Simulation summary

formula; system; method; remark; result
diamond cubic Si; Ga–C complex (Ga_{Si}–C_{i}), charge -1, Cs symmetry, local vibrational mode: the 2nd highest of 3; HSE06 at r2SCAN's lattice; -; harmonic wavenumber for a supercell of 64 lattice sites with single-k-point sampling 790 cm⁻¹
OH-terminated α-cristobalite SiO2(101) with 4.9 single Si-OH groups per nm²; band of the O-H stretch of weakly hydrogen-bonded OH bonded to Si (one mode per cell) at the reacting site after the step O-H* + GaMe3 → O-GaMe2* + CH4, 1.6 nm² supercell; PBEsol; "such values missed their lab check in r2SCAN+rVV10; the product may have lower forms"; harmonic vibrational frequency 3380 cm⁻¹
β-Si3N4(0001) with 6.0 NH2 and 6.0 NH per nm²; "gain peak (mostly the C-O stretch of CO bonded to Mo; the higher in wavenumber of 2 such) in the infrared difference spectrum (after less before, reacting groups only, field normal to the surface, 20 cm-1 line width) of the step Mo(CO)6 → Mo(CO)5* + CO, 1.5 nm² cell"; r2SCAN+rVV10; "such values missed their lab check in r2SCAN+rVV10; the product may have lower forms"; harmonic vibrational frequency 2125 cm⁻¹